{"formula": "HfO2", "sg": "Pca21", "case": "Ti on Hf's site, charge +2, spin 1, about C1 symmetry, nucleus: O with 3 Hf at 2.02 to 2.22 Å, 2.66 Å from the atom with the most spin", "xc": "PBEsol on HSE06 geometries", "remark": "a lower, rearranged state exists; the electron may be partly the host's own", "a_iso(¹⁷O) [MHz]": -3.43, "¹⁷O anisotropic hfi parameter (A∥ − a)/2 [MHz]": -6.84, "nuclear quadrupole coupling constant of ¹⁷O [MHz]": 1.65, "local spin population from Voronoi analysis [electrons]": 0.099}
{"formula": "alpha-aluminum(III) oxide", "sg": "R-3c", "case": "complex formed by germanium replacing aluminum and hafnium replacing aluminum (GeAl–HfAl), charge +1, spin 1/2, about C3 symmetry, nucleus: O with 2 Al at 1.83 Å and 1 Hf at 2.06 Å, 2.34 Å from the atom with the most spin, mean of 3 alike", "xc": "r2SCAN on HSE06 geometries", "remark": "this charge is never the stable one; in a test radical the isotropic part was over 25% off the all-electron value", "a_iso(¹⁷O) [MHz]": -81.4, "¹⁷O anisotropic hfi parameter (A∥ − a)/2 [MHz]": -18.5}